Computed values

crystal & symmetry & case & functional & adsorption energy of whole H2O in r2SCAN [eV] \\
\hline
TiCo4Ga3 & Im-3m & (110) surface & r2SCAN & -0.96 \\
HP-LaPtSn(11$\bar{2}$1) slab & - & - & r2SCAN & -0.89 \\
Co$_4$Ni$_5$(301) slab & #139 & - & r2SCAN & -0.48 \\
LaNi4In6 & I-42m & (110) surface & r2SCAN & -0.95 \\
Hf2CS MAX phase & P63/mmc & (0001) surface & r2SCAN & -1.49 \\
HfGe2 & Cmcm & (010) surface & r2SCAN & -0.52 \\
Y$_3$MgZn$_4$(01$\bar{1}$8) slab & #166 & - & r2SCAN & -0.98 \\
TlSnTe$_2$(0001) slab & #164 & - & r2SCAN & -0.34 \\
Zr$_7$N$_8$($\bar{2}$12) slab & #2 & - & r2SCAN & -0.91 \\
MnCoB$_3$(131) slab & #63 & - & r2SCAN & -0.54 \\
Zr$_3$N(11$\bar{2}$3) slab & #167 & - & r2SCAN & -1.10 \\
NiCu$_3$(111) slab & #221 & - & r2SCAN & -0.44 \\
NiPdTe(001) slab & #129 & - & r2SCAN & -0.26 \\
Hf$_3$Ge$_2$(001) slab & #127 & - & r2SCAN & -1.19 \\
Pd$_{12}$Cu$_6$Sb(0001) slab & #148 & - & r2SCAN & -0.43 \\
TiGeSb & P4/nmm & (001) surface & r2SCAN & -0.14 \\
BaPtSn$_3$(112) slab & #107 & - & r2SCAN & -0.69 \\
LaRu$_3$B$_2$(11$\bar{2}$1) slab & #191 & - & r2SCAN & -0.81 \\
Ni$_4$Pt$_5$(301) slab & #139 & - & r2SCAN & -0.69 \\
CsBaFe$_4$As$_4$(010) slab & #65 & - & r2SCAN & -0.73 \\
MnSn$_4$(001) slab & #139 & - & r2SCAN & -0.14 \\
Ti$_5$VIr$_6$(123) slab & #71 & - & r2SCAN & -0.97 \\
ZnTi3N2 & P63/mmc & (10-10) surface & r2SCAN & -0.89 \\
C14 Ta$_2$Ni$_3$Si(0001) slab & - & - & r2SCAN & -1.11 \\